Computed values

Crystal, Space group, Case, Method, Remark, Result
bare GaSb(110), -, "etch step (*Sb)2(*SbBr)GaBr → the surface without it + GaBr(g) (GaBr leaving; once the site has reacted with 1 Br2), 1.58 nm² cell", RPBE//r2SCAN+rVV10, not checked against measurements; it's only for a move to another site, "energy change of the surface reaction up to the adsorbed products, without desorption 0.44 eV"
amorphous HfAl2O5, -, "reaction Hf-O + NH3 → Hf-NH2 + H-O of one molecule with one Hf-O bond, at one 1.95 Å bond picked for a low transition state, with the attacked Hf bonded to 6 O, and the leaving O to 1 Al and 1 Hf at an angle of 161° to the bond", r2SCAN+rVV10, this method missed its lab check on reaction energies; a learned potential made the glass; other bonds change too; the search is unsure in glasses with a metal; the attacked bond doesn't fully break; includes a lasting rearrangement of the glass, ΔrG at 25 °C and gas partial pressures of 1 bar each 0.79 eV; ΔrG at 400 °C and gas partial pressures of 1 bar each 1.45 eV; ΔrG at 900 °C and gas partial pressures of 1 bar each 2.30 eV
cation-deficient wurtzite Al0.75Sc0.25N with 2.08% of cation sites vacant to compensate O on 6.25% of anion sites, -, "(0001) layer under equibiaxial strain of +1%, one Al35Sc12N45O3 special quasi-random cell, domain-wall-free polarity inversion through the h-BN-like layered structure", HSE06 on r2SCAN+rVV10 geometries, not checked against measurements, activation barrier for ferroelectric switching 221.4 meV per formula unit
reaction Al(CH3CH(CH2)CH3)Cl2* → Al(CH3CH(CH2)CH3)Cl* + Cl* on Al/Cu-terminated η2-CuAl(001) (axes b < c < a), -, -, optB88-vdW//rev-vdW-DF2, the same calculation in rev-vdW-DF2 missed its lab check, forward activation barrier from the adsorbed reactant 0.58 eV; ETS relative to the gas-phase reactant -1.76 eV
the gas-phase dissociative ionization e⁻ + AlMe2(hmds) → AlMe(hmds)⁺ (rearranged) + CH3 + 2 e⁻, -, hmds: bis(trimethylsilyl)amido, r2SCAN-D4//ωB97X-D3(BJ), not checked against measurements, thermodynamic threshold (T = 0 K) 8.69 eV
diamond cubic Si, Fd-3m, "pair made of Au at a substitutional site and a native Si interstitial, spin magnetic moments of 1 and 0 μB in charge states 0 and -1, respectively, metastable in charge state 0", r²SCAN, "it has rearranged away from the named sites; one charge is never the lowest (negative U); one vibration describes it poorly; from an extrapolated curve; such barriers missed their lab check, and real ones can be far lower", "Eb (Marcus), electron capture, q = 0 0.00 eV; Marcus barrier for hole capture in charge state -1 0.00 eV"
Ga2O3 (amorphous), -, "O atom (neighbours Ga at 1.83 Å (which has 4 O), Ga at 1.85 Å (4 O), Ga at 1.86 Å (5 O); 2.79 Å from the defect) at an O vacancy (charge +2; the missing O was bonded to 2 Ga; nearest metals Ga at 2.5 Å, Ga at 2.9 Å, Ga at 3.2 Å, Ga at 3.4 Å and Ga at 3.6 Å), broadening = 1 eV, energy calibrated to expt. ZnO peak", r2SCAN with a full core hole, not checked against measurements; a learned potential made the glass; includes a lasting rearrangement of the glass, "σ_peak (O K-edge absorption, 1st of 3 peaks) 1.52 Mb; O K-edge absorption cross section at the 2nd of 3 peaks 1.00 Mb; O K-edge XAS peak height (absolute cross section, 3rd of 3 peaks) 0.74 Mb"
perovskite SrZrO3 with 1 Al for Zr and 1 Ta for Zr in 8 formula units, -, "lowest arrangement found, stress-free, space group P-1", r2SCAN+rVV10, not checked against measurements, average length of the bonds to strontium 2.706 angstrom; min. Sr bond length 2.484 angstrom; CN_eff(Sr) 8.8; maximum strontium offset with respect to its site in the ideal structure 0.18 angstrom; average length of the bonds to zirconium 2.086 angstrom; min. Zr bond length 2.060 angstrom
amorphous In-Ga oxide (In:Ga = 1:1), -, "Ga atom (with a share of the trapped electrons; neighbours O at 1.89, 1.89 and 1.96 Å; nearest metal Ga at 2.66 Å; 1.53 Å from the defect) at an O vacancy (charge 0; the missing O was bonded to 3 Ga; nearest metals Ga at 1.5 Å, Ga at 1.6 Å, Ga at 2.4 Å, In at 3.4 Å and Ga at 3.4 Å)", LAK on r2SCAN geometries, "such values missed their lab check; a learned potential made the glass; the sign means little, as η is near 1", quadrupole interaction constant C_Q of the ⁷¹Ga nucleus -16.1 MHz; electric field gradient asymmetry parameter 0.92
β-Si3N4(0001) with 6.0 NH2/nm² and 6.0 NH/nm², -, "band of the antisymmetric N-H stretch of hydrogen-bonded NH2 bonded to Si (one mode per cell) at the reacting site after the step N-H* + N-Hf(NH2)3* → (N)2Hf(NH2)2* + NH3 (earlier: HfCl4 binds at N-H and loses Cl as HCl, then NH3 replaces the grafted group's Cl with NH2, releasing HCl (three times)), slab model with a cell area of 1.5 nm²", GGA-PBEsol, "not checked against measurements; the product may have lower forms; rough, from few k-points", in-plane IR intensity per cell (x + y) 92 km/mol
Ga-Zn-O in the amorphous phase (Ga:Zn at. ratio 1:5), -, "O atom (bonded to 1 Ga and 3 Zn; 3.39 Å from the defect) at interstitial H (charge -1; as a hydroxyl; nearest metals Zn at 2.2 Å, Zn at 2.3 Å, Zn at 2.3 Å, Zn at 2.4 Å and Zn at 2.5 Å)", HSE06 on r2SCAN geometries, "such values missed their lab check; a learned potential made the glass; it may ionize in a larger cell; metals trap two of the electrons, and in HSE06 such forms are almost never as stable as charge +1", ¹⁷O QCC (C_Q) 1.49 MHz
cluster of 5 Pt atoms on the clean rutile TiO2(110) surface, -, "adsorption only, no surface reaction", rev-vdW-DF2, the same calculation in r2SCAN+rVV10 missed its lab check; depends on the slab's thickness, E_upright/heaped − E_flat -0.52 eV
BN, F-43m, "interstitial Cr, neutral", GGA-PBEsol, "from a small supercell, whose images affect the defect strongly", shortest Cr–B interatomic distance 1.79 angstrom; Cr–B distance (2nd to 3rd nearest B atoms) 1.81 angstrom; Cr–B distance (4th nearest B atom) 1.83 angstrom; shortest Cr–N distance around Cr (×2) 1.94 angstrom; Cr–N distance (3rd nearest N atom) 1.95 angstrom; d(Cr–N) for the 4th–5th nearest N atoms 1.97 angstrom
regular Si-Si bond with added F near the interface of SiO2 on Si0.5Ge0.5(001) strained to Si, -, "d_int = 1.6 Å (in Si0.5Ge0.5, from interface #1)", TASK, one site in one model; shallow levels aren't counted; the passivant doesn't stay bonded at the defect; its depth differs with its charge, equilibrium charge state with EF = E_VBM of Si0.5Ge0.5 1 e; equilibrium charge state with EF at the conduction band edge of Si0.5Ge0.5 -1 e
TaC, Fm-3m, "Br bound to the C vacancy, Br with 6 Ta and 12 C neighbors, including C vacancy formation, chemical potentials from gaseous Br2 for Br and the pure element for C", RPBE on rescaled r2SCAN geometries, not checked against measurements, energy of solution ΔE_sol (ZPE not included) 5.78 eV; ΔE_sol (with r2SCAN ZPE correction) 5.82 eV
"In-Ga-Zn oxide (amorphous, 3:2:1 metal atomic ratio)", -, "In atom (bonded to 5 O; to 6 O without the defect; 3.87 Å from the defect) at an O vacancy holding one H (charge -1; as H on metal; the missing O was bonded to 1 In, 1 Ga and 2 Zn; nearest metals Ga at 1.8 Å, Zn at 2.1 Å, In at 2.4 Å, Zn at 2.7 Å and Ga at 3.2 Å)", r²SCAN, "such values missed their lab check, which had only other elements; a learned potential made the glass; it may ionize in a larger cell; metals trap two of the electrons, and in HSE06 such forms are almost never as stable as charge +1", ¹¹⁵In quadrupole coupling C_Q (eQV_zz/h) 203 MHz; electric field gradient asymmetry parameter 0.76
bare RuO2(110), -, "etch step NF3(g) → F (on 1 Ru) + NF2 (on 1 Ru) (NF3 breaking its N-F bond), 1.18 nm² cell", r2SCAN+rVV10, r2SCAN+rVV10's magnetism here may be an artefact, "r(F-N) at the TS, bond broken 1.61 angstrom; lower bound on the barrier's imaginary frequency along the reaction coordinate at the transition state 327 cm⁻¹"
a regular Si-O bond near the interface of SiO2 on the polar faces of 4H-SiC (model 4), -, "1.4 Å into the amorphous SiO2 from interface 1, the Si face, (0001), of 4H-SiC against SiO2, total charge 0, reaction: Si-O + H2 → Si-H + H-O", RPBE + transition-state theory with a kT/h prefactor, one path at one site in one model; not checked against measurements, "log10 of the forward rate constant (s⁻¹) from the ZPE-corrected barrier at 125 °C -18.1; log10 of the forward rate constant (s⁻¹) from the ZPE-corrected barrier at 400 °C -5.2; log10 of the reverse-reaction rate per second with zero-point vibrational energy correction, 125 °C 3.6; log10 of the reverse-reaction rate per second with zero-point vibrational energy correction, 400 °C 7.6"
Rh3 cluster adsorbed on the clean (001) surface of monoclinic WO3, -, lowest-energy 3D or upright configuration, r2SCAN+rVV10, an atom lies within the surface, "shortest Rh-Rh distance in the cluster 2.48 angstrom; minimum distance to surface O atoms 1.90 angstrom; net Bader charge of the cluster 1.41 e; ms of the cluster (Hirshfeld, net) 0.9 μB; metal–support adhesion energy of the whole cluster, with the free cluster held in its adsorbed shape (positive if bound) 4.29 eV"
reaction Sc(MeCp)3* → Sc(cyclo[C(CH2)CHCHCHCH])(MeCp)2* + H* on Al/Sc-terminated Al3Sc(111) precovered with 2.5 CH3CH(CH2)CH3 per nm², -, periodic surface cell of 2.03 square nanometres, harmonic transition-state theory on RPBE//rev-vdW-DF2, "the surface itself rearranges; the layer rearranges into a higher form than its reference, and a lower one may exist; any barrier to entering the layer is left out; may be too fast, as any rise to the separated fragments isn't counted", "log10(sr) at 300 °C, with sr the reactive sticking coefficient without blocking by the layer -27.7"
interstitial H in amorphous Sn-Zn oxide (Sn:Zn = 1:2), -, "charge -1, as a hydroxyl whose O is bonded to Zn at 2.06 Å, Zn at 2.09 Å, Sn at 2.41 Å, with the next O 2.05 Å from H", r²SCAN, a learned potential made the glass; this method's wavenumbers just missed their lab check, harmonic O-H stretching frequency 3548 cm⁻¹; oxygen–hydrogen bond length 0.976 angstrom; net charge on H by Bader partitioning 0.60 e
rhombohedral Bi2Te3, -, Ar at an interstitial site, r2SCAN+rVV10, -, minimum Ar–Te interatomic distance in charge state 0 3.15 angstrom
Cl_O defect in a-In-Ga-Zn-O with a cation ratio of In:Ga:Zn = 1:3:2, -, O site originally coordinated by Ga (1.85 Å) and two In (2.09 and 2.09 Å), HISS, a learned potential made the glass; not checked against measurements; one site in one model, "Fermi level, counted upwards from the conduction band minimum, at which the ion takes two electrons and parts into a neutral O vacancy and a distant ion (charge +1) 0.11 eV"
"In-Ga-Zn oxide (amorphous, 2:3:1 metal atomic ratio)", -, "O atom (bonded to 2 In, 1 Ga and 1 Zn at 1.89 to 2.30 Å), defect-free, melt-quenched sample 3", r2SCAN with semicore states, "such values missed their lab check; a learned potential made the glass; the sign means little, as η is near 1", ¹⁷O QCC (C_Q) -1.65 MHz
monoclinic HfO2, -, "pair made of Ca on the Hf site and Li at an interstitial site, charge 0, spin 1/2, about C1 symmetry, nucleus: Hf with 7 O at 2.05 to 2.24 Å, 2.12 Å from the atom with the most spin", HSE, this charge is never the stable one; the isotropic part lacks core polarization, smallest-magnitude principal value of the ¹⁷⁷Hf hyperfine tensor -14.4 MHz; ¹⁷⁷Hf HFC principal value Aii (second largest in magnitude) -14.9 MHz; largest-magnitude principal value of the ¹⁷⁷Hf hyperfine tensor -16.4 MHz
interstitial boron at the coincidence boundary between Al3Sc(111) and the N-terminated (0001) surface of WC-type TaN, -, "area per solute 0.87 nm², supercell with 1:4 surface cells, rotation angle 0°, in-plane strains in TaN of -1.6% and -1.6%", GGA-PBEsol, "not checked against measurements; an idealized interface, with no sites tried inside the TaN", interstitial segregation energy from bulk Al3Sc at the lowest-energy segregation site (negative if exothermic) -0.01 eV
orthorhombic YF3, Pnma, interstitial P, r²SCAN, -, "net atomic charge of P from Bader analysis, defect charge state +5 4.05 e; net atomic charge of P from Bader analysis, defect charge state +3 2.35 e; net atomic charge of P from Bader analysis, defect charge state +1 0.89 e; net atomic charge of P from Bader analysis, defect charge state 0 0.24 e; net atomic charge of P from Bader analysis, defect charge state -1 -0.31 e; net atomic charge of P from Bader analysis, defect charge state -3 -1.64 e"
RhAl, Pm-3m, "La diffusion by exchange with a vacancy, replacing aluminum, with an aluminum-site vacancy as its partner", r²SCAN, -, QTAIM (Bader) net atomic charge of La at the saddle point 1.17 e; magnetic moment of La at the transition state 0 μB; relaxation volume ΔV_rel at the transition state 19.6 Å³; minimum La-Rh distance at the transition state 2.67 angstrom; minimum La-Al distance at the transition state 3.06 angstrom
gas-phase dissociation Cu(hfac)2⁺ → Cu(hfac) + hfac⁺ (rearranged), -, hfac: hexafluoroacetylacetonato, ωB97M-V//ωB97X-D3(BJ), not checked against measurements; a ground state's spin is unsure, reaction energy for dissociation at 0 K 3.62 eV
"hydroxylated α-Al2O3(0001), with 15.3 bridging OH per nm²", -, "reaction O-H* + InEt3 → O-InEt2* + C2H6 (first ligand exchange), 1.37 nm² cell", rev-vdW-DF2//r2SCAN+rVV10, r2SCAN+rVV10 missed its lab check on barriers, "E_act (adsorbed reactants → TS) 0.99 eV; relative energy of the TS (separated reactants = 0) -0.22 eV; Ea,rev (from adsorbed products) 1.70 eV; overall activation energy (maximum energy increase from any state to any later state, including desorption) 0.99 eV"
the gas-phase protolysis WF6 + PH3 → W(PH2)F5 + HF, -, -, transition-state theory with Eckart tunneling on CCSD(T)//ωB97X-D3(BJ), "the same calculation in ωB97M-V missed its lab check on rates; its basis overbinds saddles with such heavy atoms, so the barrier is probably too low", log10 of the high-pressure-limit rate constant (cm³ molecule⁻¹ s⁻¹) at 100 °C -37.2; log10 of the high-pressure-limit rate constant (cm³ molecule⁻¹ s⁻¹) at 200 °C -32.1; log10 of the high-pressure-limit rate constant (cm³ molecule⁻¹ s⁻¹) at 300 °C -28.7; log10 of the high-pressure-limit rate constant (cm³ molecule⁻¹ s⁻¹) at 400 °C -26.3
a single Rh adatom on Pt(100), -, -, RPBE, the same calculation in r2SCAN+rVV10 missed its lab check on barriers; functionals disagree on its spin, "surface migration energy by the hopping mechanism, easiest direction 1.028 eV; barrier for replacement of a surface-layer atom by the adatom (exchange process) 0.387 eV"